First-principles data

PBE0-D3(BJ) run on gas-phase reaction TeH(NHtBu) → TeH + NHtBu finished: d_reactant(Te-N), leaving ligand = 2.014 Å, cumulative Wiberg-Mayer bond order of the leaving ligand to the remaining fragment = 0.94, relaxed bond force constant k_relaxed for the bond that dissociates = 249 N/m, Σq_Bader over the atoms of the leaving ligand, reactant state = -0.41 e, electronic dissociation energy with fragments kept at their geometries in the reactant = 231 kJ/mol